[LDA] SrCaTe2 in P4/mmm: ΔHf = -1.71 eV per atom
[WC] HfV2Al4 in I4/mmm, on the lattice of HfV2Ga4: average DOS within approximately ±0.2 eV of the Fermi level = 0.463 states/eV per atom
[MS-PBEl] V4WRu in Cmmm, -2% biaxial strain in the (001) plane: average DOS within approximately ±0.2 eV of the Fermi level = 0.488 states/eV per atom
[HSE06] RuPtO4 in Cmmm, at 2 GPa: mean atomic volume = 10.4 Å^3/atom